Computed values

| Compound | Space group | System | Functional | Remark | Result | lab value |
|---|---|---|---|---|---|---|
| elementary step (CH3)2NNH2* → CH3N(CH2)NH2* + H* over Mo(110) in the presence of 1.7 adsorbed PhEt molecules per nm² | - | 1.75 nm² cell, PhEt: ethylbenzene | harmonic transition-state theory on r2SCAN+rVV10//rev-vdW-DF2 | the same calculation in rev-vdW-DF2 missed its lab check on clean surfaces' barriers; the search may have missed a lower arrangement of the layer; any barrier to entering the layer is left out; may be too fast, as any rise to the separated fragments isn't counted | log10(sr) at 300 °C, with sr the reactive sticking coefficient without blocking by the layer 0.0 | - |
| amorphous indium-zinc oxide (1:5 In:Zn) | - | O atom (bonded to 4 Zn; 3.06 Å from the defect) at interstitial H (charge -1; as H on metal; nearest metals Zn at 1.7 Å, Zn at 1.7 Å, Zn at 2.6 Å, In at 2.6 Å and In at 3.3 Å) | LAK on r2SCAN geometries | such values missed their lab check; a learned potential made the glass; usually not the lowest form at this charge | electric quadrupole coupling constant C_Q of the O-17 nucleus -2.46 MHz | - |
| TiAl | P4/mmm | L10 structure, under a constant hydrostatic tension of 2 GPa, in tension along [001], other stresses relaxed, stress and strain counted from the hydrostatic state | DFT (r2SCAN) | past the first instability in r2SCAN | volumetric strain at a tensile strain of 5% 2.1 %; volumetric strain at a tensile strain of 7.5% 3.1 %; volumetric strain at a tensile strain of 10% 4.2 %; volumetric strain at a tensile strain of 12.5% 5.3 %; volumetric strain at a tensile strain of 15% 6.7 %; volumetric strain at a tensile strain of 17.5% 8.4 % | - |
| amorphous indium-gallium oxide (2:1 In:Ga) | - | In atom (neighbours O at 2.06, 2.13, 2.13, 2.18, 2.22 and 2.30 Å; nearest metal In at 3.16 Å), non-defective cell, melt-quench realization 7 | r2SCAN ΔSCF | not checked against measurements; a learned potential made the glass | In 3d BE shift vs. mean In BE of the defect-free film -0.28 eV | - |
| wurtzite GaN | - | Pt_Ga center, charge +1, spin 1, about Cs symmetry, nucleus: Ga with 4 N at 1.93 to 1.96 Å, 3.18 Å from the atom with the most spin, mean of 2 alike | r2SCAN on HSE06 geometries | the ground state is unsure; the isotropic part lacks core polarization; in a test radical the isotropic part was over 25% off the all-electron value | gallium-69 contact hyperfine constant -4.71 MHz; Ga-69 dipolar hyperfine constant A_dip (A∥ = A_iso + 2A_dip) -1.13 MHz | - |
| As vacancy near the HfO2/Ga-terminated GaAs(001) interface | - | site 7.6 Å inside GaAs from interface 1, where the upper (001) face of GaAs, terminated by cations, meets HfO2, with 4 Ga nearest neighbours | TASK | one site in one model; a metastable level in HSE06; includes a wider rearrangement of the stack; the same calculation in HSE06 missed its lab check | thermodynamic charge-state transition energy (-1/-2) from the valence band top of GaAs 1.50 eV | - |
| pristine bixbyite Y2O3(111) surface | - | ligand transfer O* + PCl3 → O-PCl2* + Cl*, which hands Cl to a top Y atom (originally bonded to 5 O), in-plane supercell area: 1.94 nm2 | RPBE//r2SCAN+rVV10 | not checked against measurements; the ligand ends on another atom | ΔE_rxn (separated reactants → product) -2.29 eV; reaction energy from the separated reactants to the product, at the best site found -2.83 eV | - |
| Ti at the coincidence interface of Ir(111) with Si-terminated 3C-SiC(111) | - | most stable site, one solute atom per 0.77 nm², matched at 4:3 surface cells, rotated by 30°, SiC strained by 1.9% and 1.9% | DFT (r2SCAN) | an idealized interface, with no sites tried inside the SiC | shortest Ti-C distance from the solute 2.55 angstrom; shortest Ti-Ir distance from the solute 2.65 angstrom; shortest Ti-Si distance from the solute 2.85 angstrom; atoms-in-molecules (AIM) charge of the Ti solute atom 1.63 e; Hirshfeld-projected local moment on the Ti impurity atom 0.00 Bohr magnetons; Voronoi atomic volume of segregated Ti 14.7 Å^3 | - |
| W2C | P-31m | Ir_i migration | optB86b-vdW on r2SCAN geometries | not checked against measurements | migration energy in the (001) plane 1.25 eV; barrier to long-range 3D migration 2.48 eV; formation energy of the highest transition state for Ir migration, referenced to bulk Ir 5.93 eV | - |
| interstitial H in amorphous In-Ga-Sn-Zn oxide (In:Ga:Sn:Zn = 2:1:1:2) | - | - | DD-PBE0 | a learned potential made the glass; not checked against measurements; leaves out levels buried in the valence band; some of its traps are shallow in r2SCAN, and may ionise in a larger cell | site-to-site scatter (1σ) of the occupied KS defect level, charge state -1, hydroxyl and two trapped electrons 0.52 eV | - |
| bare Ta(110) | - | Cl atom (in BCl2; bonded to B, and to 3 Ta of the surface) of the adsorbed product of the step BCl3 → BCl2* + Cl*, coverage 0.81 per nm² | r2SCAN ΔSCF on r2SCAN+rVV10 geometries | not checked against measurements; the product may have lower forms | ΔBE(Cl 2p3/2) vs. Cl bonded to B in BCl3(g) (adsorbate-free surface work function Φ added) -1.79 eV; Cl 2p3/2 BE shift, initial-state part (adsorbate-free surface WF added, reference: Cl bonded to B in gas-phase BCl3) 1.66 eV; Cl 2p3/2 BE shift due to final-state effects, referenced to Cl bound to B in BCl3 vapor (WF of the adsorbate-free surface added to the BE) -3.45 eV | - |
| monoclinic (P21/c) HfO2 with Sr on 3.12% of the cation sites, compensating vacancies on 1.56% of the O sites and uncompensated vacancies on 1.56% of the O sites | - | stress-free, one quasi-random Hf31SrO62 cell | HSE06 on r2SCAN+rVV10 geometries | not checked against measurements | computed VBM–CBM gap (counting any defect levels) 2.00 eV | - |
| lone S adatom on an octahedrally coordinated (1T) SnS2 monolayer | - | - | transition-state theory on r2SCAN+rVV10 | this method missed its lab check on barriers; the prefactor is assumed, and may be tenfold off | per-path rate constant for hopping in the lowest-barrier direction at 25 °C 0.92 s⁻¹; per-path rate constant for hopping in the lowest-barrier direction at 100 °C 440 s⁻¹; per-path rate constant for hopping in the lowest-barrier direction at 250 °C 530000 s⁻¹; per-path rate constant for hopping in the lowest-barrier direction at 400 °C 2.9e+07 s⁻¹ | - |
| Ni | Fm-3m | (331) face, stepped surface with (111) terraces, unreconstructed | RPBE on rescaled PBEsol geometries | not checked against measurements | electron work function 4.43 eV | Ni (Fm-3m): work function 5.15 eV (clean metal electrode) |
| amorphous In-Ga-Zn oxide (In:Ga:Zn = 3:2:1) | - | In atom (with a share of the trapped electrons; neighbours O at 2.05, 2.23, 2.25 and 2.27 Å; nearest metal Ga at 2.84 Å; 1.78 Å from the defect) at an O vacancy with one H 2.0 Å away (charge -1; as H on metal; the missing O was bonded to 3 In and 1 Ga; the metals nearest to the vacant site are Ga at 1.8 Å, In at 1.8 Å, In at 2.2 Å, In at 2.4 Å and Ga at 3.8 Å) | LAK on r2SCAN geometries | such values missed their lab check, which had only other elements; a learned potential made the glass; it may ionize in a larger cell; metals trap two of the electrons, and in HSE06 such forms are almost never as stable as charge +1; the sign means little, as η is near 1 | ¹¹⁵In C_Q -180 MHz; quadrupolar asymmetry parameter ηQ 0.88 | - |
| 4H-SiC (P63mc) with a substitutional Tl concentration of 1.3×10²¹/cm³ (2.78% of C lattice sites) | - | dopants: neutral and periodic, site: hexagonal, neighbors: 4 Si, lattice: undoped r2SCAN, site symmetry: 3m, SOC: off | DFT (r2SCAN) | not checked against measurements; another form is close in energy, and other methods may prefer it; one dopant per cell can't show mixed charge states | free carriers per dopant in the host bands 0.00 | - |
| isolated Mg adatom at the B-type step (triangular microfacet) on Rh(111) | - | - | DFT (PBEsol) | the same calculation in r2SCAN+rVV10 missed its lab check on metal adatoms | adatom binding energy at the foot of the step, relative to the free atom (negative if bound) -3.379 eV | - |
| formation of ScCl2* and Cl* from adsorbed ScCl3 on (010)-oriented ScSi with Sc/Si surface termination (Miller indices for c < a < b) | - | - | optB88-vdW//rev-vdW-DF2 | this method puts whole depositions too far uphill | reaction energy with each species adsorbed separately 0.62 eV | - |
| the gas-phase ion-pair formation e⁻ + MnCp(CO)(NH3) → MnCp(NH3)⁻ (as loosely held pieces) + CO⁺ + e⁻ | - | - | r2SCAN-D4//ωB97X-D3(BJ) | not checked against measurements; a ground state's spin is unsure | 0 K thermochemical limit for the reaction 15.21 eV | - |
| reactant complex of the gas-phase abstraction Ni(dmap)2 + CH3 → Ni(CH3N(CH2)CH2CH(CH3)O)(dmap) + CH4 | - | doublet; dmap: 1-dimethylamino-2-propoxide | ωB97M-V//ωB97X-D3(BJ) | not checked against measurements | 298 K enthalpy referenced to the isolated reactants -11.3 kJ mol⁻¹ | - |
| HI_ads + O_ads -> OH_ads + I_ads on CoSi2(110) (mixed Co/Si-terminated) | - | - | optB88-vdW//rev-vdW-DF2 | not checked against measurements | reaction energy with each species adsorbed separately -0.57 eV | - |
| ZnInGaO4 | R3m | Li_Zn center, ordered approximant, net defect charge -1 e, 1×10²⁶ defects/m³, e-ph scattering omitted | PBEsol (partly with r2SCAN force constants) + T-matrix and Boltzmann transport | the same calculation in r2SCAN missed its lab check on dopants that give free carriers; the defect's scattering is probably a little low; the real, disordered material conducts heat much less well | κL ∥ c at 300 K 15.7 W m⁻¹ K⁻¹ | - |
| aqueous scission of the silicon–oxygen bond in Si(OSiH3)2F-OSiH3 (a molecular model for SiO2) by H3PO4 in the presence of H3O⁺ | - | microsolvated by 3 additional H2O, c(preassociated etchant) = 1 mol/L, associative path | PBE0-D3(BJ)/SMD//B3LYP-D4 | this method missed its lab check | Gibbs energy of activation at 25 °C taken as the largest increase from the reactants or any preceding minimum 70.1 kJ mol⁻¹; log10(k_Eyring/s⁻¹) per bond at 25 °C with 1 mol/L pre-associated etchant 0.5 | - |
| In on Nb's site in amorphous Ni60Nb40 | - | mean over sites | RPBE on r2SCAN geometries | the same calculation in r2SCAN missed its lab check; a learned potential made the glass; only 2 sites gave a value; sites were chosen for an easy hop of the host's atom | difference in vacancy-mediated diffusion activation energy from Nb self-diffusion, taken as barrier difference less vacancy binding energy -0.53 eV | - |